Calculated properties

GeSi2O6 (C2, #5), ε_biax = -2.25% in the (100) plane, all other strains zero | GGA-PBE | mean nearest-neighbour distance 1.653 angstrom | shortest Si–X distance (X in the first shell) 1.636 angstrom | longest Si–neighbour distance in the first coordination sphere 1.645 angstrom
W3Nb2 (Fmmm), on the lattice of W3Mo2 | GGA-PBE | mean nearest-neighbour distance 2.720 angstrom | average Nb-site bond length (8 nearest neighbors) 2.775 angstrom
ZrTi3Si4 (Pm, #6), ε = -3.6% along [100], all other strain components zero | GGA-PBEsol | mean nearest-neighbour distance 2.461 angstrom | shortest Ti–X distance (X in the first shell) 2.502 angstrom | longest Ti–neighbour distance in the first coordination sphere 2.783 angstrom
Mg3ZnO4 (Pm-3m, #221), +1.5% shear, axes [001] and [110] | GGA-PBEsol | mean nearest-neighbour distance 2.114 angstrom | shortest Mg–X distance (X in the first shell) 2.114 angstrom | longest Mg–neighbour distance in the first coordination sphere 2.114 angstrom
CrPS4, sheet, +0.5% biaxial strain in its plane | GGA-PBEsol | mean nearest-neighbour distance 2.108 angstrom | distance between the outermost atomic planes 3.605 angstrom | shortest Cr–X distance (X in the first shell) 2.363 angstrom | longest Cr–neighbour distance in the first coordination sphere 2.419 angstrom
GaVSn2 (R3m, #160), in the GaVGe2 lattice | rev-vdW-DF2 | mean nearest-neighbour distance 2.690 angstrom | avg. 1NN shell distance (Sn site) 2.930 angstrom
PdCo5 (P-6m2, #187), ε_biax = +2.4% in the (11-20) plane, all other strains zero | GGA-PBE | mean nearest-neighbour distance 2.502 angstrom | shortest Pd–X distance (X in the first shell) 2.570 angstrom | longest Pd–neighbour distance in the first coordination sphere 2.737 angstrom
CrWMoC2 (R3m, #160), in the TiWMoC2 lattice | GGA-PBE | mean nearest-neighbour distance 2.092 angstrom | average Cr-site bond length (3 nearest neighbors) 1.969 angstrom
SbB7N8 (P-6m2, #187), in the AlB7N8 lattice | PBE+D3(BJ) | mean nearest-neighbour distance 1.507 angstrom | average Sb-site bond length (3 nearest neighbors) 1.507 angstrom
ZrMoCS (P-6m2, #187), in the TiMoCS lattice | GGA-PBE | mean nearest-neighbour distance 2.244 angstrom | average Zr-site bond length (3 nearest neighbors) 2.227 angstrom
In4TeSeS2 (P3m1) | PBE+D3(BJ) | mean nearest-neighbour distance 2.643 angstrom | cell length a 4.022 angstrom | average In-site bond length (4 nearest neighbors) 2.679 angstrom
SnSe2, 2D slab | LDA | mean nearest-neighbour distance 2.685 angstrom | distance between the outermost atomic planes 3.156 angstrom | cell length a 3.763 angstrom | average Sn-site bond length (8 nearest neighbors) 2.955 angstrom
CoNiGe4 (P4/nmm, #129), in the CoNiSi4 lattice | GGA-PBE | mean nearest-neighbour distance 2.320 angstrom | avg. 1NN shell distance (Ge site) 2.487 angstrom
GeSnI4, 2D slab, -0.75% in-plane biaxial strain | GGA-PBE | mean nearest-neighbour distance 3.073 angstrom | distance between the outermost atomic planes 3.690 angstrom | shortest Ge–X distance (X in the first shell) 3.047 angstrom | longest Ge–neighbour distance in the first coordination sphere 3.052 angstrom
WVS2Se2 (P-6m2), on the lattice of WMoS2Se2 | PBE+D3(BJ) | mean nearest-neighbour distance 2.442 angstrom | average V-site bond length (6 nearest neighbors) 2.464 angstrom
PbSi3Ge4 (Amm2, #38), +2.25% shear, axes [001] and [010] | GGA-PBE | mean nearest-neighbour distance 2.460 angstrom | shortest Si–X distance (X in the first shell) 2.390 angstrom | longest Si–neighbour distance in the first coordination sphere 2.557 angstrom
AuGaSeTe, 2D slab | GGA-PBEsol | mean nearest-neighbour distance 2.520 angstrom | distance between the outermost atomic planes 4.295 angstrom | cell length a 4.133 angstrom | average Au-site bond length (4 nearest neighbors) 2.459 angstrom
Pb2SbNbO6 (Amm2), +2.4% biaxial strain in the (001) plane, other dimensions held | GGA-PBEsol | mean nearest-neighbour distance 2.065 angstrom | shortest Sb–X distance (X in the first shell) 2.024 angstrom | longest Sb–neighbour distance in the first coordination sphere 2.145 angstrom
In2Ga2Al3As7 (I-4m2, #119), in the In2Ga2Al3P7 lattice | GGA-PBEsol | mean nearest-neighbour distance 2.393 angstrom | average As-site bond length (4 nearest neighbors) 2.415 angstrom
BiTaTe4 (Pmn21, #31), ε_biax = +1.6% in the (001) plane, all other strains zero | PBE+D3(BJ) | mean nearest-neighbour distance 2.829 angstrom | shortest Te–X distance (X in the first shell) 2.694 angstrom | longest Te–neighbour distance in the first coordination sphere 3.151 angstrom
Mo2Ga5 (P4/mbm, #127), +3.6% shear, axes [100] and [001] | GGA-PBE | mean nearest-neighbour distance 2.693 angstrom | shortest Mo–X distance (X in the first shell) 2.670 angstrom | longest Mo–neighbour distance in the first coordination sphere 2.843 angstrom
Cr2CN (P-6m2, #187), ε = -4.5% along [0001], all other strain components zero | GGA-PBE | mean nearest-neighbour distance 1.989 angstrom | shortest C–X distance (X in the first shell) 1.993 angstrom | longest C–neighbour distance in the first coordination sphere 1.997 angstrom
Ag2NiSn (P4/nmm, #129), ε_biax = -4.5% in the (001) plane, all other strains zero | GGA-PBEsol | mean nearest-neighbour distance 2.631 angstrom | shortest Ag–X distance (X in the first shell) 2.630 angstrom | longest Ag–neighbour distance in the first coordination sphere 3.279 angstrom
MoTaSTe3 (P3m1, #156), in the MoVSTe3 lattice | PBE+D3(BJ) | mean nearest-neighbour distance 2.630 angstrom | average Ta-site bond length (3 nearest neighbors) 2.457 angstrom